{"formula": "Hf on W's site beside an adatom of H in free-standing monolayer 2H-WSe2", "xc": "rev-vdW-DF2", "remark": "depends on the cell's size; the same atoms are lower as another defect; such values missed their lab check", "(1+/0) charge transition level above the VBM [eV]": -0.24, "(1+/0) charge transition level below the CBM [eV]": 1.84, "ε(+1/0) − E_vac [eV]": -5.55}
{"formula": "isolated Ta adatom on Co(0001)", "xc": "RPBE", "minimum adatom–Co distance at the TS of the lowest-barrier hop [Å]": 2.24, "perpendicular height at the transition state for the most favourable hop, referenced to the clean surface's highest atom [Å]": 1.73, "Bader charge at the transition state of the lowest-barrier hop [e]": 0.66, "magnitude of the Hirshfeld atomic spin population N↑ − N↓ of the adatom at the easiest hop's saddle point [μB]": 0.84}
{"formula": "Mo", "sg": "Im-3m", "case": "isolated 0.67 nm thick (110) slab, 3-atomic-layer slab, ordered Cl adsorption on the top side at a coverage of 7.1 × 10¹⁴ atoms/cm², conduction along [1-1-1] at 300 K", "xc": "r2SCAN", "remark": "not checked against measurements; the adsorbed atoms are so close that they probably repel and overlap", "width-normalised ballistic conductance for a chemical potential shift of -0.2 eV [G₀/nm]": 10.0, "width-normalised ballistic conductance for a chemical potential shift of -0.1 eV [G₀/nm]": 9.79, "width-normalised ballistic conductance for a chemical potential shift of +0.1 eV [G₀/nm]": 9.70, "width-normalised ballistic conductance for a chemical potential shift of +0.2 eV [G₀/nm]": 10.3}
{"formula": "bare tungsten(110)", "case": "reaction HfCl4 → HfCl3* + Cl* at a full inhibitor layer of acetic acid (bound by AcOH → C2H3O2* + ½ H2; 7.4 per nm²), less one molecule per cell,, lateral cell area 1.48 nm², under 10 Pa of gas", "xc": "transition-state theory on optB88-vdW//r2SCAN+rVV10", "remark": "not checked against measurements; the inhibitors move aside, over an unknown barrier; the product can fall back, so it assumes a further step that takes 1 s; with estimated vibrations", "log10(net TOF / s⁻¹) at 150 °C, without competing reactions": -25.2, "log10(net TOF / s⁻¹) at 250 °C, without competing reactions": -21.9, "log10(net TOF / s⁻¹) at 350 °C, without competing reactions": -20.6}
{"formula": "the reaction Al(N(CH3)2)2(iPr-amd)* → Al(N(CH3)2)2* + iPr-amd* on Al/Ni-terminated NiAl(110)", "case": "iPr-amd: N,N'-diisopropylacetamidinate", "xc": "RPBE//rev-vdW-DF2", "remark": "the barrier may be too low, as DFT didn't follow the whole path; the reactant is unbound in this method, so this means little", "activation energy from the adsorbed reactant [eV]": 1.07}
{"formula": "HCl on an otherwise clean Nb(110) surface", "case": "undissociated, 0.81 molecules/nm²", "xc": "r2SCAN+rVV10", "remark": "this method missed its lab check; at best metastable, as a reacted form is lower in r2SCAN+rVV10", "adsorption energy, negative when adsorption is favourable [eV]": -0.36}
{"formula": "RuAl (CsCl prototype), Σ3 (112)[1-10] symmetric tilt GB, B interstitial", "case": "areal solute density 1/0.87 nm⁻²", "xc": "PBEsol", "remark": "not checked against measurements", "Rice-Wang change in work of separation per solute atom, solute at its most stable site on either fracture surface (negative if embrittling) [eV]": -0.47}
{"formula": "hydrogen-terminated Si(110) surface", "case": "reaction SiHCl3(g) + H* → SiHCl2* + HCl(g) (exchange with a surface group; the two bonds swap partners) at a surface Si atom, surface cell area 1.25 nm²", "xc": "transition-state theory on HSE06-D3(BJ)//r2SCAN+rVV10", "remark": "not checked against measurements", "log10 of the surface reaction rate constant in s⁻¹, starting from the adsorbed state, at 800 °C": 1.5, "log10 of the surface reaction rate constant in s⁻¹, starting from the adsorbed state, at 1000 °C": 3.3}
{"formula": "H interstitial in amorphous In-Ga-O (In:Ga = 1:1)", "case": "averaged over samples, EF at the CBM, relative to ½H2", "xc": "DD-PBE0", "remark": "a learned potential made the glass; not checked against measurements", "formation energy of the most favorable site in the +1 charge state [eV]": -0.78, "lowest formation energy over sites at charge -1, considering only hydride configurations at -1 [eV]": 0.49}
{"formula": "zinc-blende InP", "case": "antimony dopant on an indium site, charge q = 0, n_def = 1×10²⁰ cm⁻³", "xc": "r2SCAN + T-matrix and Boltzmann transport", "remark": "this method missed its lab check", "phonon heat conductivity at a temperature of 200 K [W m⁻¹ K⁻¹]": 22.7, "phonon heat conductivity at a temperature of 400 K [W m⁻¹ K⁻¹]": 13.8, "phonon heat conductivity at a temperature of 600 K [W m⁻¹ K⁻¹]": 9.83}
{"formula": "CH3C(N)NCHO + O → CH3C(N)NCO + OH reaction with all species adsorbed on Cu(111)", "xc": "rev-vdW-DF2", "remark": "this method missed its lab check", "transition-state energy relative to the separately adsorbed reactants [eV]": 1.36}
{"formula": "corundum (Al2O3)", "case": "interstitial hydrogen paired with a nitrogen dopant on an oxygen site, global-minimum configuration found for each charge state", "xc": "HSEsol", "remark": "not checked against measurements", "(1+/0) charge transition level above the VBM [eV]": 0.94, "pressure coefficient of the (+1/0) charge transition level with respect to the valence band edge [meV/GPa]": -7, "pressure coefficient of the energy separation from the (+1/0) level up to the CBM [meV/GPa]": 57}